Calculated properties

Calculations on an O atom (bonded to 1 In, 1 Ga and 1 Zn; 2.86 Å from the defect) at interstitial H (charge -1; as H on metal; nearest metals Zn at 1.7 Å, Ga at 1.7 Å, Zn at 2.7 Å, Ga at 3.2 Å and Ga at 3.2 Å) in am-InGaZnO₄ with DFT-r2SCAN (remark: such values missed their lab check; a learned potential made the glass; usually not the lowest form at this charge) yield a quadrupole coupling C_Q of ¹⁷O of 4.74 MHz and a field-gradient asymmetry η of 0.38. Calculations on an O atom (bonded to 2 In and 1 Ga; 2.95 Å from the defect) at an O vacancy (charge +2; the missing O was bonded to 3 In and 1 Ga; nearest metals Ga at 2.1 Å, In at 2.5 Å, In at 2.5 Å, In at 2.7 Å and In at 3.3 Å) in amorphous mixed oxide of indium, gallium and zinc in the atomic proportions 3:1:1 with DFT-r2SCAN (remark: such values missed their lab check; a learned potential made the glass) yield a quadrupole coupling C_Q of ¹⁷O of 6.74 MHz and a field-gradient asymmetry η of 0.68.